DFT results

With DFT-LDA, we obtain for a (010) thin film of TaW (approximately 12 Å thick, {110} in cubic notation, with titanium replacing the outermost tantalum) a work function Φ of 4.26 eV.

Calculations on the (110) surface of B2 PdCu in Pm-3m (14.7 Å film) with DFT (r2SCAN) yield a work function Φ of 5.02 eV.

With DFT (PBE), we obtain for the (0 1 0) facet of TaNb₂WO₈ in Cmm2 (slab thickness = 10.5 Å) a work function Φ of 3.95 eV.

Calculations on the (0 1 0) facet of TiGeSi in Fdd2 (slab thickness = 10.7 Å) with DFT (PBEsol) yield a work function Φ of 3.97 eV.

Calculations on the (1 1 0) facet of Be₂MnCo in Fm3̄m (slab thickness = 7.4 Å) with optB88-vdW yield a work function Φ of 5.08 eV.

Calculations on the (11-20) surface of HfZrTi2N4 in R-3m (4.7 Å film) with DFT (PBEsol) yield a work function Φ of 3.27 eV.

Calculations on the (1 1 0) facet of AuCu I (slab thickness = 12.3 Å) with DFT (PBE) yield a work function Φ of 4.87 eV.

Calculations on the (112̄0) facet of Nb₂CoCuSn₂ in P3m1 (slab thickness = 4.3 Å) with DFT (PBEsol) yield a work function Φ of 4.40 eV.

With WC, we obtain for the (1 0 0) facet of WAlBi in I4mm (slab thickness = 7.0 Å) a work function Φ of 4.07 eV.

Calculations on the (0 0 1) facet of rutile-type PdF₂ (slab thickness = 3.5 Å) with DFT (PBEsol) (remark: doubtful) yield a work function Φ of 5.50 eV.

Calculations on the (010) surface of W2MoGe3Si3 in Cm (4.6 Å film) with DFT (PBE) yield a work function Φ of 4.51 eV.

Calculations on the (0001) facet of hexagonal close-packed Rh (slab thickness = 17.5 Å) with DFT (PBEsol) yield a work function Φ of 5.36 eV. When Rh (Fm-3m) is measured, the work function is 4.98 eV (thermionic).